HSE06@PBE run on Mo1 O6 W1 [#6], two-dimensional structure, 2-layer slab (remark: doubtful) finished: CBM depth below vacuum = 7.5 eV
PBE+D4 run on In2 P1 Sb1, (11-20)-oriented film, parent-cubic {110} orientation, thickness of about 9 Å, with replacement of the outermost antimony by arsenic (remark: doubtful: the smearing may have much effect on the result) finished: CBM depth below vacuum = 4.2 eV